We ran r²SCAN+rVV10 with HSE06 band edges on GeSb4S7 (P21/m) and found that its p-type pinning level above the valence band edge is 1.03 eV and its n-type pinning energy below the conduction band minimum is 0.54 eV. We ran r²SCAN with HSE06 band edges on CoAs2 (P21/c) and found that its p-type pinning level above the valence band edge is -0.55 eV and its n-type pinning energy below the conduction band minimum is -0.90 eV. We ran r²SCAN with HSE06 band edges on Si<sub>5</sub>O<sub>25</sub>P<sub>6</sub> (#148) (remark: only lower bounds) and found that its p-type pinning level above the valence band edge is 1.36 eV and its n-type pinning energy below the conduction band minimum is 2.11 eV. We ran r²SCAN with HSE06 band edges on Al<sub>4</sub>Sc<sub>2</sub>Ba<sub>6</sub>O<sub>15</sub> (#13) and found that its p-type pinning level above the valence band edge is 1.12 eV and its n-type pinning energy below the conduction band minimum is 0.45 eV. We ran r²SCAN with HSE06 band edges on delafossite AlCuO<sub>2</sub> (#166) (remark: only lower bounds) and found that its p-type pinning level above the valence band edge is -1.52 eV and its n-type pinning energy below the conduction band minimum is 1.30 eV. We ran r²SCAN+rVV10 with HSE06 band edges on In<sub>4</sub>Se<sub>3</sub> (#58) and found that its p-type pinning level above the valence band edge is 0.25 eV and its n-type pinning energy below the conduction band minimum is -0.20 eV. When HfLi<sub>2</sub>F<sub>6</sub> (#162) is calculated with r²SCAN with HSE06 band edges (remark: only lower bounds), the p-type pinning level above the valence band edge is 1.35 eV and the n-type pinning energy below the conduction band minimum is 1.61 eV. When NaP (#19) is calculated with r²SCAN with HSE06 band edges, the p-type pinning level above the valence band edge is -0.45 eV and the n-type pinning energy below the conduction band minimum is 0.19 eV. When 2H-MoSe<sub>2</sub> is calculated with r²SCAN+rVV10 with HSE06 band edges (remark: only lower bounds; The perfect crystal gains by a distortion that a defect or a carrier set off in another calculation, so it is probably unstable at 0 K, and these numbers are for the undistorted form), the p-type pinning level above the valence band edge is -1.14 eV and the n-type pinning energy below the conduction band minimum is -0.93 eV. We ran r²SCAN with HSE06 band edges on TiSc<sub>2</sub>CaO<sub>6</sub> (#146) (remark: only lower bounds) and found that its p-type pinning level above the valence band edge is 2.04 eV and its n-type pinning energy below the conduction band minimum is 0.78 eV. We ran r²SCAN+rVV10 with HSE06 band edges on WO<sub>2</sub>Cl<sub>2</sub> (#26) and found that its p-type pinning level above the valence band edge is 0.99 eV and its n-type pinning energy below the conduction band minimum is -0.62 eV. When ScAu<sub>3</sub>O<sub>6</sub> (#2) is calculated with r²SCAN with HSE06 band edges (remark: only lower bounds), the p-type pinning level above the valence band edge is -0.25 eV and the n-type pinning energy below the conduction band minimum is 0.13 eV. When InMg<sub>2</sub>AgS<sub>4</sub> (#121) is calculated with r²SCAN with HSE06 band edges, the p-type pinning level above the valence band edge is 0.99 eV and the n-type pinning energy below the conduction band minimum is 0.55 eV. When Ag2BeSiSe4 (I-4) is calculated with r²SCAN with HSE06 band edges, the p-type pinning level above the valence band edge is 0.03 eV and the n-type pinning energy below the conduction band minimum is 1.17 eV. We ran r²SCAN+rVV10 with HSE06 band edges on Sn<sub>2</sub>Ca<sub>5</sub>As<sub>6</sub> (#55) and found that its p-type pinning level above the valence band edge is -0.50 eV and its n-type pinning energy below the conduction band minimum is -0.36 eV. We ran r²SCAN+rVV10 with HSE06 band edges on Al<sub>4</sub>P<sub>6</sub>S<sub>18</sub> (#5) and found that its p-type pinning level above the valence band edge is 0.47 eV and its n-type pinning energy below the conduction band minimum is 1.16 eV. We ran r²SCAN with HSE06 band edges on Al<sub>2</sub>Ca<sub>3</sub>O<sub>6</sub> (#139) and found that its p-type pinning level above the valence band edge is 0.22 eV and its n-type pinning energy below the conduction band minimum is 0.64 eV. When rock-salt PbSe (#225) is calculated with r²SCAN+rVV10 with HSE06 band edges, the p-type pinning level above the valence band edge is -0.74 eV and the n-type pinning energy below the conduction band minimum is -0.30 eV. When β-PtO<sub>2</sub> is calculated with r²SCAN with HSE06 band edges, the p-type pinning level above the valence band edge is -1.00 eV and the n-type pinning energy below the conduction band minimum is -0.68 eV. When NbO<sub>5</sub>As (#85) is calculated with r²SCAN with HSE06 band edges (remark: only lower bounds), the p-type pinning level above the valence band edge is 2.00 eV. We ran r²SCAN+rVV10 with HSE06 band edges on Bi<sub>3</sub>O<sub>2</sub>S<sub>3</sub> (#139) and found that its p-type pinning level above the valence band edge is 0.33 eV and its n-type pinning energy below the conduction band minimum is 0.14 eV. We ran r²SCAN with HSE06 band edges on MoSrO<sub>4</sub> (#14) and found that its p-type pinning level above the valence band edge is 2.07 eV. When TbKS<sub>2</sub> (#166) is calculated with r²SCAN+rVV10 with HSE06 band edges, the p-type pinning level above the valence band edge is 0.26 eV and the n-type pinning energy below the conduction band minimum is -0.66 eV. When SrLa2O4 (Fd-3m) is calculated with r²SCAN with HSE06 band edges, the p-type pinning level above the valence band edge is 1.70 eV and the n-type pinning energy below the conduction band minimum is 0.51 eV. When AgHg2AlTe4 (I-42m) is calculated with r²SCAN+rVV10 with HSE06 band edges, the p-type pinning level above the valence band edge is 0.29 eV and the n-type pinning energy below the conduction band minimum is 0.16 eV. We ran r²SCAN with HSE06 band edges on Na<sub>2</sub>UO<sub>9</sub>P<sub>2</sub> (#33) (remark: only lower bounds) and found that its p-type pinning level above the valence band edge is 1.41 eV. When Rh<sub>2</sub>O<sub>3</sub>(II) is calculated with r²SCAN with HSE06 band edges, the p-type pinning level above the valence band edge is -0.97 eV and the n-type pinning energy below the conduction band minimum is 0.26 eV. When rock-salt SrO (#225) is calculated with r²SCAN with HSE06 band edges (remark: only lower bounds), the p-type pinning level above the valence band edge is 0.15 eV and the n-type pinning energy below the conduction band minimum is -0.43 eV. When rock-salt CaS (Fm-3m) is calculated with r²SCAN with HSE06 band edges, the p-type pinning level above the valence band edge is -0.51 eV and the n-type pinning energy below the conduction band minimum is -1.36 eV. When Ba2SrAs4 (Fdd2) is calculated with r²SCAN+rVV10 with HSE06 band edges, the p-type pinning level above the valence band edge is -0.15 eV and the n-type pinning energy below the conduction band minimum is -0.45 eV. We ran r²SCAN with HSE06 band edges on BaZnBO<sub>3</sub>F (#174) (remark: only lower bounds) and found that its p-type pinning level above the valence band edge is 1.84 eV and its n-type pinning energy below the conduction band minimum is 1.44 eV.